- clean TiN(100) slab, C atom (bonded to 3 H and B) of intact adsorbed BMe3, 0.86 nm⁻² coverage: r2SCAN ΔSCF on r2SCAN+rVV10 geometries (remark: not checked against measurements; the hole is probably overscreened in this small cell) core-level C 1s binding-energy shift (relative to C bonded to 3 H and B in gaseous BMe3, after adding the adsorbate-free surface's work function) -2.44 eV, final-state (screening) part of the C 1s shift (relative to C bonded to 3 H and B in gaseous BMe3, after adding the adsorbate-free surface's work function) -2.39 eV
- NH$_{2}$/NH-terminated β-Si$_{3}$N$_{4}$(0001) with 6.0 NH$_{2}$ nm⁻² and 6.0 NH nm⁻², C atom (in a molecule with no bond to the surface; bonded to 3 H and O; one of 3 alike) of intact adsorbed Si(nPr)(OMe)3, 0.67 nm⁻² coverage: HSE06 ΔSCF on r2SCAN+rVV10 geometries (remark: not checked against measurements) core-level C 1s binding-energy shift (relative to C bonded to 3 H and O in gaseous Si(nPr)(OMe)3, a mean over 3 such atoms) -0.75 eV
- amorphous Al$_{2}$O$_{3}$ bearing 7.2 OH groups per square nanometer, C atom (bonded to H, 2 C and Hf; one of 8 alike) of intact adsorbed Hf(MeCp)2Me(OMe), 0.45 nm⁻² coverage: r2SCAN ΔSCF on r2SCAN+rVV10 geometries (remark: not checked against measurements; one small patch, and a learned potential made the glass; the surface is metastable, as it has a lower form; a bond of the surface opens) core-level C 1s binding-energy shift (relative to C bonded to H, 2 C and Hf in gaseous Hf(MeCp)2Me(OMe), a mean over 8 such atoms) -0.38 eV, initial-state part of the C 1s shift (relative to C bonded to H, 2 C and Hf in gaseous Hf(MeCp)2Me(OMe), a mean over 8 such atoms) 0.23 eV, final-state (screening) part of the C 1s shift (relative to C bonded to H, 2 C and Hf in gaseous Hf(MeCp)2Me(OMe), a mean over 8 such atoms) -0.61 eV
- adsorbate-free 4H-SiC(11$\bar{2}$0) surface, C atom (bonded to 2 H, C and S) of intact adsorbed EtSH, 0.93 nm⁻² coverage: PBEsol ΔSCF on r2SCAN+rVV10 geometries (remark: not checked against measurements; at best metastable, as a reacted form is lower; less sure, as electrons probably drifted into a level that the hole pulls down) core-level C 1s binding-energy shift (relative to C bonded to 2 H, C and S in gaseous EtSH) -0.43 eV
- bare Mo(110), C atom (bonded to 3 H and O; one of 3 alike) of intact adsorbed Si(nPr)(OMe)3, coverage 0.65 per nm²: r2SCAN ΔSCF on r2SCAN+rVV10 geometries (remark: not checked against measurements; at best metastable, as a reacted form is lower) core-level C 1s binding-energy shift (relative to C bonded to 3 H and O in gaseous Si(nPr)(OMe)3, a mean over 3 such atoms, after adding the adsorbate-free surface's work function) -0.73 eV, initial-state part of the C 1s shift (relative to C bonded to 3 H and O in gaseous Si(nPr)(OMe)3, a mean over 3 such atoms, after adding the adsorbate-free surface's work function) 1.95 eV, final-state (screening) part of the C 1s shift (relative to C bonded to 3 H and O in gaseous Si(nPr)(OMe)3, a mean over 3 such atoms, after adding the adsorbate-free surface's work function) -2.68 eV
- SiO$_{2}$/4H-SiC(11$\bar{2}$0), C atom (bonded to 1 C at 1.56 Å and 3 Si at 1.92 to 1.95 Å; 1.7 Å from the defect's centre; 5.5 Å into the 4H-SiC from the interface) at a Si vacancy (charge +1; spin moment 1 μB; 6.8 Å into the 4H-SiC from the interface) in a stack: PBEsol ΔSCF on HSE06 geometries (remark: atoms' shifts narrowly missed their lab check; one small model of the interface; the mean of any spin-split line; atoms move off their sites) core-level C 1s binding-energy shift (relative to the mean line inside the 4H-SiC without the defect) 1.03 eV
- Ir(111) surface with a 1/4 ML (2×2) oxygen overlayer in fcc hollow sites, C atom (bonded to 2 H and 2 C; one of 5 alike) of intact adsorbed (1,5-cyclooctadiene)(ethylcyclopentadienyl)iridium, 0.98 nm⁻² coverage: RPBE ΔSCF on r2SCAN+rVV10 geometries (remark: not checked against measurements; the hole is probably overscreened in this small cell; a charge-transfer final state, so the main line may lie higher) core-level C 1s binding-energy shift (relative to C bonded to 2 H and 2 C in gaseous Ir(EtCp)(cod), a mean over 5 such atoms, after adding the adsorbate-free surface's work function) 1.01 eV
- α-cristobalite SiO2(101) with 4.9 Cl per nm², C atom (in CH3; bonded to 3 H, and to Si of the surface) of reacted AlMe2Cl (split into CH3AlCl2 (with Cl from the slab, on Cl) and CH3 (on Si)), coverage 0.61 per nm²: HSE06 ΔSCF on r2SCAN+rVV10 geometries (remark: not checked against measurements; other products may be lower) core-level C 1s binding-energy shift (relative to C bonded to 3 H and Al in gaseous AlMe2Cl) -0.22 eV